{"formula": "c-Si", "case": "fluorine interstitial neighboring a substitutional nitrogen impurity (Fᵢ–N(Si)), charge 0, C1 but nearly Cs symmetry, local vibrational mode: the 3rd highest of 3", "xc": "r²SCAN", "mode frequency (harmonic) [cm-1]": 672, "ω_harm (64-site cell, 1 k-point) [cm-1]": 665, "harmonic vibrational frequency with the defect's ¹⁴N replaced by ¹⁵N [cm-1]": 654, "harmonic frequency with one ²⁸Si atom 1.84 Å from the defect's N replaced by ³⁰Si [cm-1]": 670}
{"formula": "amorphous SiO2 with 4.1 OH per nm²", "case": "band of the bend of CH bonded to two C and Hf (mixed with the C-C stretch of CH bonded to two C and Hf; the highest in wavenumber of 5 such; 2 modes per cell) at the reacting site before the step O-H* + O-Hf(C5H5)(NMe2)2* → (O)2Hf(C5H5)(NMe2)* + HNMe2 (earlier: HfCp(NMe2)3 binds at O-H and loses NMe2 as HNMe2), 1.5 nm² cell", "xc": "r²SCAN+rVV10", "remark": "such values missed their lab check in r2SCAN+rVV10; one small patch, and a learned potential made the glass", "mean harmonic wavenumber weighted by IR intensity [cm-1]": 1465, "harmonic band position after H → D exchange [cm-1]": 1351}
{"formula": "hydroxyl-terminated monoclinic HfO₂(1̄11) with 2.3 terminal and 2.3 bridged OH per nm²", "case": "band of the O-C stretch of C bonded to Mo and O (the higher in wavenumber of 2 such; one mode per cell) at the reacting site after the step Mo(CO)6 → Mo(CO)5* + CO, 1.3 nm² supercell", "xc": "GGA-PBEsol", "remark": "such values missed their lab check in r2SCAN+rVV10; the product may have lower forms", "harmonic normal-mode frequency [cm-1]": 1901}
{"formula": "β-Si3N4", "sg": "P63/m", "case": "Mg on Si's site, charge 0, Cs symmetry, local vibrational mode: the highest of 6, mostly of atoms other than the defect's Mg", "xc": "PBEsol at r²SCAN's lattice", "remark": "may lie within the host's longitudinal optical band", "mode frequency (harmonic) [cm-1]": 1156}